{"formula": "RbV2HTe2", "sg": "P4/mmm", "xc": "r2SCAN+rVV10", "shear modulus [GPa]": 28.8}
{"formula": "NbRhPd2", "sg": "P4/mmm", "xc": "r²SCAN", "shear modulus [GPa]": 111, "Young's modulus [GPa]": 288}
{"formula": "Al3CrO6", "sg": "Cm", "xc": "r2SCAN+U", "shear modulus [GPa]": 104, "Young's modulus [GPa]": 267}
{"formula": "CrMn", "sg": "P4/nmm", "xc": "r²SCAN", "shear modulus [GPa]": 75, "Young's modulus [GPa]": 175}